First-principles data

r2SCAN + T-matrix and Boltzmann transport predicts that Y on the C site in 4H-silicon carbide (4H structure, Y displaced from the quasi-cubic C site on relaxation, defect charge +2, 1 unpaired spin, no electron-phonon scattering, orientational average) (remark: this method missed its lab check on dopants that give free carriers; the defect's scattering is probably a little low; leaves out scattering by the defect's spin or reorientation; rough, as it's largely extrapolated to long waves) has a lattice thermal conductivity at 300 K (1e21 defects/cm³) of 40.3 W/(m K).